Calculated properties

- reaction HCOOH* → HCO* + OH* on Ir(211) precovered with 1.6 (MeCp) per nm², in-plane cell area 1.82 nm²: RPBE//rev-vdW-DF2 (remark: not checked against measurements) reaction energy relative to isolated adsorbed species, without coadsorbate interactions -0.81 eV
- the reaction SiClOCH(CH3)2* → SiOCH(CH3)2* + Cl* on Si/Ti-terminated C54-TiSi2(131) (axes a < b < c): optB88-vdW//rev-vdW-DF2 (remark: not checked against measurements) reaction energy relative to isolated adsorbed species, without coadsorbate interactions -0.60 eV
- GaN(0001), with three Cl for every four top Ga atoms, ligand transfer Cl* + Hacac → acac* + HCl, which hands acac to a top Ga atom (originally bonded to 3 N and 2 Cl), 1.05 nm² cell: r2SCAN+rVV10 (remark: not checked against measurements; other bonds change too; the polar slab has an unscreened field) energy of reaction between the separated reactants and the separated products -0.11 eV, E(adsorbed products) − E(separated reactants) 0.09 eV
- the reaction PH2* → PH* + H* on Co/Si-terminated CoSi2(110): optB88-vdW//rev-vdW-DF2 (remark: not checked against measurements) reaction energy relative to isolated adsorbed species, without coadsorbate interactions 0.05 eV
- dissociation of Ni(cyclo[CCHCHCHCH])* into Ni* and cyclo[CCHCHCHCH]* on the Al-terminated NiAl(100) surface: RPBE//rev-vdW-DF2 (remark: this method puts whole depositions too far uphill) reaction energy relative to isolated adsorbed species, without coadsorbate interactions -0.04 eV
- Si(100)-(2×1), with one I on each dimer atom, etch step (*Si)2(*SiI)SiI + Br(g) → (*Si)2SiIBr + *SiI• (Br• breaking the Si-Si dimer bond), 1.18 nm² cell: HSE06-D3(BJ)//r2SCAN+rVV10 with a ωB97M-V cluster correction (remark: not checked against measurements; a ligand bridges two atoms, which the equation doesn't show; includes the strain of a crowded layer; without the halogen atom's spin-orbit coupling) energy of the product relative to the separated reactants 0.34 eV
- reaction AlH(iPr-amd)* → AlH* + iPr-amd* on Co(0001), iPr-amd: N,N'-diisopropylacetamidinate: RPBE//rev-vdW-DF2 (remark: this method puts whole depositions too far uphill) reaction energy relative to isolated adsorbed species, without coadsorbate interactions -0.26 eV
- CH$_{3}$CH(CH$_{3}$)NCHCHNC(CH$_{2}$)CH$_{3}$* dissociation to CH$_{3}$CH(CH$_{3}$)NCH* and CH$_{3}$C(CH$_{2}$)NCH* on the mixed Ni/Si termination of NiSi(010) (b < a < c setting): rev-vdW-DF2 (remark: not checked against measurements) reaction energy relative to isolated adsorbed species, without coadsorbate interactions -0.05 eV
- bare anatase TiO$_{2}$(001), etch step *Ti + *OH + HBr(g) → *Ti-Br + H2O(g) (HBr turning OH into H2O; once the site has reacted with 1 HBr), surface area of 1.28 nm² per cell: r2SCAN+rVV10 (remark: not checked against measurements; other bonds change too; the surface is metastable, as it has a lower form) reaction energy from the separated reactants to the separated products, at the best site found -0.24 eV
- (101) face of α-cristobalite (SiO$_{2}$) bearing 4.9 single silanols (≡Si–OH) per square nanometre, reaction O-W(NtBu)2(NMe2)* + NH2 → O-W(NtBu)2(NMeCH2)* + NH3 (hydrogen abstraction by a radical; following O-H* + W(NtBu)2(NMe2)2 → O-W(NtBu)2(NMe2)* + HNMe2; the grafted W is bonded to one O of the surface), in-plane supercell area of 1.63 nm²: rev-vdW-DF2//r2SCAN+rVV10 (remark: not checked against measurements) net energy change from isolated reactants to isolated products -0.95 eV, energy change on going from infinitely separated reactants to surface-bound products, before any desorb -1.09 eV, desorption energy of the gaseous byproduct 0.15 eV
- HCOOH* dissociation to CHOH* + O* on C$_{6}$H$_{6}$/Mo(110) with 1.7 C$_{6}$H$_{6}$ species/nm², in-plane cell area 1.75 nm²: r2SCAN+rVV10//rev-vdW-DF2 (remark: not checked against measurements) reaction energy relative to isolated adsorbed species, without coadsorbate interactions -1.15 eV
- a-Si$_{3}$N$_{4}$ (NH$_{2}$ areal density = 4.3 nm⁻², NH areal density = 4.3 nm⁻²), etch step (*N)SiF3 + HF(g) + H2O(g) → *NH + H2O(g) + SiF4(g) (HF breaking the last Si-N back bond, with H2O as the proton's relay; once the site has reacted with 2 HF), surface Si with pre-reaction bonds to F of 1.57, 1.58 and 1.59 Å and to N of 1.68 Å, of which the 1.68 Å one breaks, lateral cell area 1.16 nm²: HSE06-D3(BJ)//r2SCAN+rVV10 (remark: not checked against measurements; its edge-sharing tetrahedra may be unusually reactive; one patch of a glass that a learned potential made; one site of one small amorphous model; the reference surface relaxed to a lower form; the surface is metastable, as it has a lower form) net energy change from isolated reactants to isolated products -0.66 eV
- borosilicate glass with four B to 15 Si (modelled as Si30B8O72), reaction Si-O + H2 → Si-H + H-O of one molecule with one Si-O bond, at one 1.62 Å bond picked for a low transition state, with the attacked Si bonded to 4 O, and the leaving O to 1 B and 1 Si at an angle of 136° to the bond: PBE0-D3(BJ) on r2SCAN+rVV10 geometries (remark: the same calculation in r2SCAN+rVV10 missed its lab check on reaction energies; the glass is a bond-switching model) reaction energy relative to the gas-phase molecule and the pristine glass (negative = exothermic) 0.80 eV
- reaction Ti(NH2)CpCl3* → Ti(HCl)Cp(NH)Cl2* on N/Ti-terminated TiN(100): RPBE//rev-vdW-DF2 (remark: this method puts whole depositions too far uphill; a bond is so stretched that an adsorbate may be little more than its pieces) reaction energy relative to isolated adsorbed species, without coadsorbate interactions 2.22 eV
- the reaction CH3CH* → CH3* + CH* on Al-terminated D023-ZrAl3(110): optB88-vdW//rev-vdW-DF2 (remark: not checked against measurements) reaction energy relative to isolated adsorbed species, without coadsorbate interactions 0.17 eV
- HfSiO$_{4}$ glass, reaction Si-O + HCl → Si-Cl + H-O of one molecule with one Si-O bond, at a representative 1.65 Å Si–O bond, with the attacked Si coordinated by 4 O, and the leaving O by 1 Si and 2 Hf at 125° and 137° to that bond: rev-vdW-DF2 on r2SCAN+rVV10 geometries (remark: the same calculation in r2SCAN+rVV10 missed its lab check on reaction energies; a learned potential made the glass; other bonds change too; the search is unsure in glasses with a metal) reaction energy relative to the gas-phase molecule and the pristine glass (negative = exothermic) 0.96 eV
- reaction Al(CH3)* + H* → Al* + CH4* on Al/Cu-terminated η2-CuAl(001) (axes b < c < a): RPBE//rev-vdW-DF2 (remark: this method puts whole depositions too far uphill) reaction energy relative to isolated adsorbed species, without coadsorbate interactions -0.09 eV
- adsorbed NiCl$_{2}$ reacting with adsorbed Si to give adsorbed NiCl plus adsorbed SiCl on the Si-terminated (111) surface of NiSi$_{2}$ precovered with 15.6 Si per nm², in-plane cell area 1.15 nm²: optB88-vdW//rev-vdW-DF2 (remark: this method puts whole depositions too far uphill; an adsorbed state may be short-lived; it may split as it lands; the surface itself rearranges) reaction energy relative to isolated adsorbed species, without coadsorbate interactions -0.59 eV
- Cl-terminated Si$_{0.5}$Ge$_{0.5}$(100)-(2×1) with one Cl per dimer atom, etch step (*Ge)GeCl3 → *GeCl + GeCl2(g) (GeCl2 leaving; once the site has reacted with 2 HCl), Ge centre, initial d(Ge–Cl) = 2.15, 2.15, 2.16 Å, d(Ge–Ge) = 2.49 Å, breaking the bonds initially 2.15 and 2.49 Å long, 1.22 nm² cell: rev-vdW-DF2//r2SCAN+rVV10 (remark: not checked against measurements; includes the strain of a crowded layer; may include the relief of strain in an etched pit; one random arrangement of the alloy) reaction energy with the products still on the surface, before desorption -0.07 eV
- hydroxylated rutile SnO$_{2}$(110) with 4.7 terminal OH and 4.7 μ-OH per nm², reaction O-ZnCl* + H2O → O-Zn(OH)* + HCl (co-reactant's ligand exchange; following O-H* + ZnCl2 → O-ZnCl* + HCl; the grafted Zn is bonded to one O and one OH of the surface), A = 1.29 nm² per surface cell: ωB97M-V//r2SCAN+rVV10 (remark: not checked against measurements; other bonds change too; sensitive to the slab's thickness) E(separated products) − E(separated reactants) 0.85 eV
- hydrogen-terminated diamond(111), one H atom per top C, etch step (*C)3CH + I(g) → (*C)3C• + HI(g) (I• taking H), surface area of 0.88 nm² per cell: HSE06-D3(BJ)//r2SCAN+rVV10 with a CCSD(T) cluster correction (remark: not checked against measurements; without the halogen atom's spin-orbit coupling) energy of reaction between the separated reactants and the separated products 1.23 eV
- reaction HCOOH* → CHOH* + O* on Ru(0001) precovered with 1.3 DMBD per nm², 1.59 nm² cell, dmbd: 2,3-dimethylbutadiene: rev-vdW-DF2 (remark: not checked against measurements; an adsorbed state may be short-lived) reaction energy relative to isolated adsorbed species, without coadsorbate interactions -0.62 eV
- decomposition of surface-bound CH$_{2}$CHCHCH$_{2}$ to surface-bound CH$_{2}$CHCCH$_{2}$ and H on Rh(211) with 5.6 coadsorbed O atoms per nm², in-plane cell area 1.07 nm²: RPBE//rev-vdW-DF2 (remark: not checked against measurements; the layer rearranges into a higher form than its reference, and a lower one may exist; the search may have missed a lower arrangement of the layer) reaction energy relative to isolated adsorbed species, without coadsorbate interactions 0.95 eV
- CH$_{2}$NH* dissociation into CH$_{2}$* and NH* on the Si/Ti-terminated Ti$_{5}$Si$_{3}$(0001) surface: rev-vdW-DF2 (remark: not checked against measurements; the program warned about an electronic state) reaction energy relative to isolated adsorbed species, without coadsorbate interactions -1.67 eV
- InGaZnO$_{4}$ glass, reaction Ga-O + HCl → Ga-Cl + H-O of one molecule with one Ga-O bond, site: 1.92 Å Ga–O bond (typical), attacked Ga CN 5 (O), leaving O with 1 Ga, 2 Zn and 1 In neighbours at 102°, 105° and 109° to the bond: PBE0-D3(BJ) on r2SCAN+rVV10 geometries (remark: the same calculation in r2SCAN+rVV10 missed its lab check on reaction energies; a learned potential made the glass; other bonds change too; the search is unsure in glasses with a metal; the molecule falls apart with no barrier; the attacked bond doesn't fully break; includes a lasting rearrangement of the glass) reaction energy relative to the gas-phase molecule and the pristine glass (negative = exothermic) 1.05 eV
- (110) surface of RuAl with 1.0 terrace Br per nm², etch step *Ru + *Br → RuBr(g) (the Ru is an adatom, and takes Br from the terrace), surface area of 1.00 nm² per cell: RPBE//r2SCAN+rVV10 (remark: not checked against measurements; its electronic state is in doubt; r2SCAN+rVV10's magnetism here may be an artefact) E$_{rxn}$ to the adsorbed product state -0.37 eV
- GeSe glass, reaction Ge-Ge + NH3 → Ge-NH2 + H-Ge of one molecule with one Ge-Ge bond, site-averaged over 3 representative bonds: r2SCAN+rVV10 (remark: this method missed its lab check on reaction energies; a learned potential made the glass; many such bonds gave no path; at some sites the attacked bond doesn't fully break; at some sites it includes a lasting rearrangement of the glass) reaction energy relative to the gas-phase molecule and the pristine glass (negative = exothermic) 1.74 eV
- Ge(001)-(2×1):Cl surface, apart from the reacting sites, reaction F* + H* → HF(g) (recombinative desorption) at the two atoms of one dimer (Ge-F and Sn-H), A = 2.56 nm² per surface cell: RPBE//r2SCAN+rVV10 (remark: not checked against measurements) net reaction energy to the desorbed, separated products 0.53 eV, reaction energy ΔE before by-product desorption, products adsorbed 0.25 eV, desorption energy E$_{des}$ (gaseous product) 0.28 eV
- GeS$_{2}$ glass, reaction S-S + CH3OH → S-OCH3 + H-S of one molecule with one S-S bond, one bond chosen as typical (2.05 Å), attacked S coordinated by 1 S and 1 Ge, leaving S by 1 S and 1 Ge, angle to the bond 101°: r2SCAN on r2SCAN+rVV10 geometries (remark: the same calculation in r2SCAN+rVV10 missed its lab check on reaction energies; a learned potential made the glass) reaction energy relative to the gas-phase molecule and the pristine glass (negative = exothermic) 1.07 eV
- Si$_{3}$H$_{8}$* → SiH$_{3}$SiH$_{2}$SiH$_{2}$* + H* on Cl-precovered, Si-terminated Mo$_{3}$Si(110) (8.9 Cl/nm²), in-plane cell area 1.35 nm²: RPBE//rev-vdW-DF2 (remark: not checked against measurements; the surface itself rearranges; the layer rearranges into a higher form than its reference, and a lower one may exist; an adsorbed state may be short-lived) reaction energy relative to isolated adsorbed species, without coadsorbate interactions 1.24 eV
- Si$_{4}$O$_{5}$N$_{2}$ glass, reaction Si-O + HCl → Si-Cl + H-O of one molecule with one Si-O bond, attack at the Si of one SiO3N1 unit, 1.63 Å bond picked for low saddle-point energy, leaving O shared by 2 Si with a bridging angle of 131°: rev-vdW-DF2 on r2SCAN+rVV10 geometries (remark: the same calculation in r2SCAN+rVV10 missed its lab check on reaction energies; a learned potential made the glass; the attacked bond doesn't fully break) reaction energy relative to the gas-phase molecule and the pristine glass (negative = exothermic) 0.41 eV
- the reaction SiH3CH3* → SiH2CH3* + H* on Si-terminated TaSi2(10-12) precovered with 6.5 I per nm², 1.53 nm² cell: optB88-vdW//rev-vdW-DF2 (remark: not checked against measurements; the surface itself rearranges; an adsorbed state may be short-lived; the search may have missed a lower arrangement of the layer) reaction energy relative to isolated adsorbed species, without coadsorbate interactions 0.81 eV